DFT results

According to a photovoltaic cell's simulation (drift-diffusion from r2SCAN+rVV10 and HSE06, with an input set by hand), Zn2SeS [Pca21] (light: 405, lifetime: 1, gap: HSE06, bands: semilocal, shift: -0.2) (remark: with an input set by hand) has a cell efficiency under the laser at 405 nm of 63.6 %, an open-circuit voltage under the laser at 405 nm of 2.25 V, a short-circuit current per watt under the laser at 405 nm of 317 mA/W and a fill factor under the laser at 405 nm of 89 %. At the a photovoltaic cell's simulation (drift-diffusion, with HSE06's gap and AMSET on r2SCAN's bands) level, ordered Cd0.5Zn0.5S [Pmn21] shows a cell efficiency under the laser at 405 nm of 59.0 %, a fill factor under the laser at 405 nm of 88 %, a short-circuit current per watt under the laser at 405 nm of 323 mA/W and an open-circuit voltage under the laser at 405 nm of 2.06 V.